Calculated properties

## Ti₄RhPd in #123
HSE06 results
density of states within about 0.2 eV of the Fermi level: 0.419 states/eV per atom

## YScPt in #129
r²SCAN results
density of states within about 0.2 eV of the Fermi level: 1.655 states/eV per atom
Drude plasma energy (mean over directions): 2.968 eV
Drude plasma energy (in the basal plane): 2.881 eV
Drude plasma energy (along c): 3.134 eV
resistivity times mean free path, ρλ (mean over directions): 13.56 10⁻¹⁶ Ω m²
resistivity times mean free path, ρλ (in the basal plane): 14.71 10⁻¹⁶ Ω m²